Within PBE, a neutral V_N center in willemite-II N4Si3 (supercell of 28 atoms, under nitrogen-rich conditions) (remark: doubtful: it includes the strain energy of another functional's geometry) is found to have a defect formation enthalpy ΔHf of 4.95 eV.
Within PBEsol, a neutral Si_Ge center (next to 1 Ge and 3 Si) in ordered Sn0.3Ge0.3Si0.4 [Cm, monoclinic] (vs. pure elements, 30 atoms/cell) (remark: doubtful) is found to have a defect formation enthalpy ΔHf of 0.10 eV.
A neutral V_W center (next to 3 S and 3 Se) in ordered W0.4Mo0.6S0.6Se1.4 [Cm, monoclinic] (vs. pure elements, 30 atoms/cell) was studied in PBEsol (remark: doubtful: it includes the strain energy of another functional's geometry), where its defect formation enthalpy ΔHf equals 5.73 eV.
A neutral N vacancy in ZrTiN2 [R-3m] (28-atom cell, from the pure elements) was studied in PET-OMat-S (machine-learned potential), where its defect formation enthalpy ΔHf equals 2.89 eV.
A neutral Ge vacancy (site 6 of 9) in Ge9Si [Cm] (30-atom cell, Si-rich) was studied in r2SCAN (remark: doubtful), where its defect formation enthalpy ΔHf equals 2.53 eV.
Within PBEsol, a neutral V_Zn center in ordered Mg0.5Zn0.5O [Cmmm, orthorhombic] (vs. pure elements, 32 atoms/cell) is found to have a defect formation enthalpy ΔHf of 6.02 eV.
Within PET-OMat-S (machine-learned potential), a neutral Ge interstitial in Th2SiGe [Pmc21] (32-atom cell, from the pure elements) is found to have a defect formation enthalpy ΔHf of 2.06 eV.
Within PBEsol, a neutral V_Ge center (site 4 of 9) in ordered Ge0.75Si0.25 [P3m1, trigonal] (supercell of 36 atoms, under germanium-rich conditions) (remark: doubtful: it includes the strain energy of another functional's geometry) is found to have a defect formation enthalpy ΔHf of 2.50 eV.
Within PET-MAD-S 1.6 (machine-learned potential), a neutral V_Al center in AgAl2Pd [Fm-3m, cubic] (vs. pure elements, 32 atoms/cell) is found to have a defect formation enthalpy ΔHf of 0.41 eV.
Within PET-OMat-S+D3(BJ) (machine-learned potential), a neutral Si vacancy in Ge2SiN4 [I-42d] (28-atom cell, from the pure elements) is found to have a defect formation enthalpy ΔHf of 10.46 eV.
Within PBE, a neutral Al-on-P antisite (site 1 of 8) in Ga7AlP8 [P3m1] (48-atom cell, from the pure elements) (remark: doubtful: it includes the strain energy of another functional's geometry) is found to have a defect formation enthalpy ΔHf of 3.17 eV.
Within GFN1-xTB (tight binding), a neutral Sn vacancy in bct Sn [I4/mmm] (32-atom cell, from the pure elements) is found to have a defect formation enthalpy ΔHf of 2.20 eV. When Sn (I41/amd) is measured, the vacancy formation energy is 0.51 eV (single-vacancy assignment uncertain).
Within MS2, a neutral Ru vacancy (next to 4 Nb and 8 Ru) in TaNbRu6 [P4/mmm] (32-atom cell, from the pure elements) (remark: doubtful: it includes the strain energy of another functional's geometry) is found to have a defect formation enthalpy ΔHf of 2.62 eV.
A neutral V_Fe center in FeMn [Pm-3m, cubic] (supercell of 32 atoms, under iron-rich conditions) was studied in PET-OMat-S (machine-learned potential), where its defect formation enthalpy ΔHf equals 1.63 eV.
Within WC, a neutral V_Te center (next to 3 Cd and 1 Zn) in ordered Zn0.5Cd0.5Te [R3m, rhombohedral] (vs. pure elements, 28 atoms/cell) (remark: doubtful: it includes the strain energy of another functional's geometry) is found to have a defect formation enthalpy ΔHf of 2.47 eV.
A neutral Cd_Zn center in ordered Zn0.75Cd0.25Cl2 [R-3m, rhombohedral] (vs. pure elements, 24 atoms/cell) was studied in LDA, where its defect formation enthalpy ΔHf equals 0.29 eV.
A neutral V_Se center (site 9 of 10) in Hf2Se10Ta2Ti [P3m1, trigonal] (vs. pure elements, 45 atoms/cell) was studied in PET-OMat-S (machine-learned potential) (remark: doubtful: it includes the strain energy of another functional's geometry), where its defect formation enthalpy ΔHf equals 2.37 eV.
A neutral H_i center in FeSi-type CrSi (supercell of 32 atoms, under chromium-rich conditions) was studied in LDA (remark: doubtful: it includes the strain energy of another functional's geometry), where its defect formation enthalpy ΔHf equals -0.36 eV.
Within PBEsol, a neutral V_Ti center in ordered Hf0.25Ti0.75N [Pm-3m, cubic] (vs. pure elements, 32 atoms/cell) is found to have a defect formation enthalpy ΔHf of 3.46 eV.
Within PBEsol, a neutral V_Ru center in NiRu [R-3m, rhombohedral] (supercell of 32 atoms, under ruthenium-rich conditions) is found to have a defect formation enthalpy ΔHf of 1.70 eV.
A neutral V_Sr center in tetragonal O3SrTi [I4/mcm, tetragonal] (vs. pure elements, 40 atoms/cell) was studied in MACE-MPA-0 (machine-learned potential), where its defect formation enthalpy ΔHf equals 7.70 eV.
A neutral Sn_Si center (next to 2 Ge, 1 Si and 1 Sn) in GeSiSn [Pm, monoclinic] (vs. pure elements, 24 atoms/cell) was studied in PET-OMAD-S (machine-learned potential), where its defect formation enthalpy ΔHf equals 0.08 eV.
Within BLYP, a neutral V_Hf center (next to 3 C and 3 N) in CHf2N2Zr [P3m1, trigonal] (vs. pure elements, 24 atoms/cell) (remark: doubtful: it includes the strain energy of another functional's geometry) is found to have a defect formation enthalpy ΔHf of 3.47 eV.
A neutral Se vacancy (site 1 of 2) in PtPdSe2S2 [P21] (24-atom cell, from the pure elements) was studied in LDA (remark: doubtful: it includes the strain energy of another functional's geometry), where its defect formation enthalpy ΔHf equals 2.71 eV.